{"compound": "HfZr2Au", "space_group": "#123", "method": "DFT (r2SCAN)", "theoretical energy gap [eV]": 0.0}
{"compound": "EuAg4Sb2", "space_group": "#166", "method": "MACE-MPA-0 (machine-learned potential)", "remark": "without LO-TO splitting", "highest optical phonon frequency at Γ [cm^-1]": 130}